Computed values

[r2SCAN] SrY₂Te₄ (Cmcm, no. 63), (1 1 0) facet, 8.3 Å thick: valence band maximum below the vacuum level = 5.52 eV
[r²SCAN+D3(BJ)] Hg4TeSO8 (P2), sheet, 1 layer: theoretical energy gap = 2.72 eV